Task: estimate the HSE06 result for CaCu2P (I-4m2).
Answer: formation energy from the elements -0.47 eV atom⁻¹

Q: What does r²SCAN+D3(BJ)-ATM give for Sr₂BiTaO₆ (No. 148)?
A: The hole conductivity effective mass (directional harmonic mean) is 0.472 m0 and the maximum zone-centre phonon frequency ω_max of the modelled cell is 774.5 cm-1.

Task: estimate the PBEsol result for PdCuIn₄ (No. 97).
Answer: shear modulus (VRH average) 22.34 GPa, modulus of elasticity (Hill average) 61.80 GPa, elastic stiffness c11 125.0 GPa, elastic stiffness c12 70.73 GPa, elastic stiffness c13 73.88 GPa and elastic stiffness c33 106.8 GPa

Task: estimate the optB86b-vdW result for ScZn2 (P-3m1).
Answer: formation energy from the elements -0.33 eV atom⁻¹